Within r²SCAN, amorphous Al₁₁B₂₉Co₆₀ alloy (remark: a learned potential made the glass) is found to have a material density of 7.280 g/cm³, a mean coordination of 11.9, an average bond length of 2.371 Å and a formation energy per atom (E_form) of -0.0934 eV/atom.
a-In₀.₉₁Hf₀.₀₉O₁.₅₄₅ was studied in r²SCAN with HSE06's shift (remark: a learned potential made the glass), where its n at 633 nm equals 2.135.